DFT results

Calculations on MnAgCuAl [F$\bar{4}$3m, no. 216] (+2% biaxial strain in the (001) plane) with GGA-PBEsol yield a DOS within ~0.2 eV of E$_F$ of 0.341 states/eV per atom, a mean carrier speed at the Fermi energy of 7.622 10⁵ m/s, a spin polarization P close to the Fermi level of -7.85 %, a maximum atom-resolved spin moment of 3.529 Bohr magnetons, a MCA energy (positive for easy-axis anisotropy) of 0.001 meV atom⁻¹ and a K$_u$ of 0.016 MJ/m³.
With HSE, we obtain for Y$_4$Rh$_2$Co$_2$BC [I4/mmm, no. 139] (-0.5% uniaxial strain along [001]) a DOS within ~0.2 eV of E$_F$ of 0.322 states/eV per atom, a spin polarization P close to the Fermi level of 2.61 % and a maximum atom-resolved spin moment of 1.503 Bohr magnetons.
With DFT-LDA, we obtain for MnRhCoGe [F$\bar{4}$3m, no. 216] (-1% uniaxial strain along [111]) a DOS within ~0.2 eV of E$_F$ of 0.390 states/eV per atom, a mean carrier speed at the Fermi energy of 4.540 10⁵ m/s, a spin polarization P close to the Fermi level of 30.52 %, a maximum atom-resolved spin moment of 3.252 Bohr magnetons, a MCA energy (positive for easy-axis anisotropy) of -0.012 meV atom⁻¹ and a K$_u$ of -0.159 MJ/m³.
Calculations on Hf$_4$C$_3$Se [Cmmm, no. 65] with DFT-LDA yield a DOS within ~0.2 eV of E$_F$ of 0.257 states/eV per atom.
With r²SCAN, we obtain for CaAu$_3$Ga [I4mm, no. 107] a DOS within ~0.2 eV of E$_F$ of 0.352 states/eV per atom.
Calculations on TaPt$_5$ [P$\bar{6}$2m, no. 189] (on the lattice of TaAu5) with r²SCAN yield a DOS within ~0.2 eV of E$_F$ of 0.861 states/eV per atom.
Calculations on TaSnS$_3$Se [Pm, no. 6] with r²SCAN yield a DOS within ~0.2 eV of E$_F$ of 0.392 states/eV per atom.
Calculations on NbMoN$_2$ [P$\bar{3}$m1, no. 164] with GGA-PBEsol yield a DOS within ~0.2 eV of E$_F$ of 0.388 states/eV per atom and a mean carrier speed at the Fermi energy of 6.119 10⁵ m/s.